Simulation summary

## Fe<sub>6</sub>Ni<sub>2</sub>Pt [C2/m]
r²SCAN results
magnetic moment at the Ni site: 0.82 μ_B
magnetic moment at the Pt site: 0.35 μ_B

## Ti<sub>2</sub>CoCu [P4/mmm]
r²SCAN results
magnetic moment at the Ti site: -0.46 μ_B
magnetic moment at the Co site: 1.54 μ_B
magnetic moment at the Cu site: -0.09 μ_B

## FeCo<sub>14</sub>Ir [Amm2]
r²SCAN results
magnetic moment at the Fe site: 2.97 μ_B
magnetic moment at the Ir site: 0.69 μ_B

## HgUI<sub>6</sub> [P-1]
r2SCAN+rVV10 results
magnetic moment at the U site: 2.06 μ_B

## Eu2Ir2GeC [Immm]
r²SCAN results
magnetic moment at the Eu site: 6.68 μ_B

## La<sub>3</sub>ScGa<sub>2</sub> [Ibam]
r²SCAN results
magnetic moment at the Sc site: 0.38 μ_B
magnetic moment at the Ga site: -0.07 μ_B

## CsKPuBr<sub>6</sub> [P-31c]
r2SCAN+rVV10 results
magnetic moment at the Pu site: 4.00 μ_B
magnetic moment at the Br site: -0.03 μ_B

## ZnPt<sub>3</sub>O<sub>8</sub> [R-3m]
r2SCAN+rVV10 results
magnetic moment at the Zn site: 0.08 μ_B
magnetic moment at the Pt site: 0.18 μ_B

## MgPuF<sub>6</sub> [C2/m]
r2SCAN+U results
magnetic moment at the Pu site: 3.50 μ_B

## WMo<sub>2</sub>Cr<sub>3</sub> [Cmmm]
r²SCAN results
magnetic moment at the W site: -0.26 μ_B
magnetic moment at the Mo site: -0.35 μ_B

## Rb<sub>3</sub>GdP<sub>2</sub>S<sub>8</sub> [P2<sub>1</sub>]
r2SCAN+rVV10 results
magnetic moment at the Gd site: 6.98 μ_B

## Yb2MgIrO6 [R-3]
r²SCAN results
magnetic moment at the Yb site: 0.73 μ_B
magnetic moment at the Ir site: 0.66 μ_B
magnetic moment at the O site: 0.10 μ_B